First-principles data

Silver at an interstitial site in cristobalite-like GeSe2 in I-42d, #122 was studied in hybrid DFT (HSE06), where its distance from the Ag atom to its nearest neighbour, Se (charge +1) equals 2.63 Å and its distance from the Ag atom to its nearest neighbour, Se (charge -1) equals 2.60 Å.